formula  case  theory  remark  result
O vacancy with added 2 F near the interface of SiO2 on the polar faces of 4H-SiC  5.0 Å deep in amorphous SiO2 measured from interface 1, SiO2 on the (0001) Si face of 4H-SiC  r²SCAN  one site in one model; not checked against measurements  −ΔE for the capture of 2 free F atoms, with q = 0 before and after capture 11.69 eV; binding energy (positive if bound) relative to 2 free F atoms (Fermi level at the VBM of 4H-SiC) 11.69 eV; binding energy (positive if bound) relative to 2 free F atoms (Fermi level at mid-gap of 4H-SiC) 11.69 eV; binding energy (positive if bound) relative to 2 free F atoms (Fermi level at the CBM of 4H-SiC) 11.69 eV
V_O–2F complex near the o-Hf0.5Zr0.5O2(100)/a-SiO2 interface  in the amorphous SiO2, 1.9 Å away from interface 1  HISS  one site in one model; not checked against measurements  −ΔE for the capture of 2 free F atoms, with q = 0 before and after capture 9.30 eV; binding energy (positive if bound) relative to 2 free F atoms (Fermi level at mid-gap of orthorhombic Hf0.5Zr0.5O2) 9.30 eV; binding energy (positive if bound) relative to 2 free F atoms (Fermi level at the CBM of orthorhombic Hf0.5Zr0.5O2) 9.30 eV